crystal & symmetry & case & functional & remark & result \\
\hline
orthorhombic CoRh2Te2Se2 & Imma & - & PET-OMAD-S (machine-learned potential) & - & polycrystalline shear modulus in the Voigt-Reuss-Hill approximation 28.65 GPa; VRH-averaged elastic modulus E 79.42 GPa; ν_VRH 0.386; polycrystalline longitudinal sound velocity 4.389 km s⁻¹; speed of sound (shear waves, polycrystal) 1.891 km s⁻¹; Debye temperature from elastic wave velocities 234.1 K \\
tetragonal CdBe2HgSe4 & I-42m & - & PET-OMat-S (machine-learned potential) & - & polycrystalline shear modulus in the Voigt-Reuss-Hill approximation 25.92 GPa; VRH-averaged elastic modulus E 67.29 GPa; elastic stiffness coefficient c11 74.95 GPa; elastic stiffness coefficient c12 40.58 GPa; elastic stiffness coefficient c13 45.47 GPa; elastic stiffness coefficient c33 90.18 GPa \\
trigonal LiRhSe2 & P-3m1 & under 4 GPa & PET-OMat-S (machine-learned potential) & - & polycrystalline shear modulus in the Voigt-Reuss-Hill approximation 39.03 GPa; VRH-averaged elastic modulus E 101.0 GPa; elastic stiffness coefficient c11 168.7 GPa; elastic stiffness coefficient c12 74.22 GPa; elastic stiffness coefficient c13 56.79 GPa; elastic stiffness coefficient c33 82.19 GPa \\
Y4LaIn3O12 & P-1 & - & MACE-MPA-0 (machine-learned potential) & - & polycrystalline shear modulus in the Voigt-Reuss-Hill approximation 49.10 GPa; VRH-averaged elastic modulus E 131.0 GPa; ν_VRH 0.335; polycrystalline longitudinal sound velocity 5.716 km s⁻¹; speed of sound (shear waves, polycrystal) 2.850 km s⁻¹; Debye temperature from elastic wave velocities 393.5 K \\
trigonal Hf3MnCo2 & P-3m1 & - & PET-OMat-S (machine-learned potential) & - & polycrystalline shear modulus in the Voigt-Reuss-Hill approximation 69.76 GPa; VRH-averaged elastic modulus E 182.1 GPa; elastic stiffness coefficient c11 244.7 GPa; elastic stiffness coefficient c12 107.7 GPa; elastic stiffness coefficient c13 115.1 GPa; elastic stiffness coefficient c33 236.4 GPa \\
cubic ZrRuFeGe & F-43m & - & DFT (PBEsol) & - & polycrystalline shear modulus in the Voigt-Reuss-Hill approximation 95.59 GPa; VRH-averaged elastic modulus E 249.9 GPa; elastic stiffness coefficient c11 359.4 GPa; elastic stiffness coefficient c12 144.3 GPa; elastic stiffness coefficient c44 88.37 GPa; ν_VRH 0.307 \\
orthorhombic La3Cd4 & Immm & - & MACE-MPA-0 (machine-learned potential) & - & polycrystalline shear modulus in the Voigt-Reuss-Hill approximation 10.88 GPa; VRH-averaged elastic modulus E 29.59 GPa; ν_VRH 0.360; polycrystalline longitudinal sound velocity 2.656 km s⁻¹; speed of sound (shear waves, polycrystal) 1.244 km s⁻¹; Debye temperature from elastic wave velocities 135.3 K \\
tetragonal Fe2NiB2 & P4/mbm & - & DFT-LDA & doubtful & polycrystalline shear modulus in the Voigt-Reuss-Hill approximation 138.7 GPa; VRH-averaged elastic modulus E 363.5 GPa; elastic stiffness coefficient c11 459.7 GPa; elastic stiffness coefficient c12 214.2 GPa; elastic stiffness coefficient c13 282.9 GPa; elastic stiffness coefficient c33 404.0 GPa \\
orthorhombic Sn2LaPt & Cmcm & - & PET-MAD-S 1.6 (machine-learned potential) & - & polycrystalline shear modulus in the Voigt-Reuss-Hill approximation 19.10 GPa; VRH-averaged elastic modulus E 52.46 GPa; ν_VRH 0.373; polycrystalline longitudinal sound velocity 3.114 km s⁻¹; speed of sound (shear waves, polycrystal) 1.400 km s⁻¹; Debye temperature from elastic wave velocities 162.2 K \\
monoclinic NbVIr10 & C2/m & lattice fixed to that of ZrNbIr10 & PET-MAD-S 1.6 (machine-learned potential) & - & polycrystalline shear modulus in the Voigt-Reuss-Hill approximation 176.9 GPa; VRH-averaged elastic modulus E 428.4 GPa; ν_VRH 0.210; polycrystalline longitudinal sound velocity 5.013 km s⁻¹; speed of sound (shear waves, polycrystal) 3.035 km s⁻¹; Debye temperature from elastic wave velocities 406.0 K \\
HfNb4C5 & R-3m & - & SevenNet-l3i5 (machine-learned potential) & - & polycrystalline shear modulus in the Voigt-Reuss-Hill approximation 165.1 GPa; VRH-averaged elastic modulus E 413.8 GPa; elastic stiffness coefficient c11 485.6 GPa; elastic stiffness coefficient c12 156.3 GPa; elastic stiffness coefficient c13 193.2 GPa; elastic stiffness coefficient c33 460.5 GPa \\
orthorhombic Ni3Cu3Ga2 & Pmmm & - & MACE-MPA-0 (machine-learned potential) & - & polycrystalline shear modulus in the Voigt-Reuss-Hill approximation 61.64 GPa; VRH-averaged elastic modulus E 162.7 GPa; ν_VRH 0.320; polycrystalline longitudinal sound velocity 5.157 km s⁻¹; speed of sound (shear waves, polycrystal) 2.654 km s⁻¹; Debye temperature from elastic wave velocities 386.4 K \\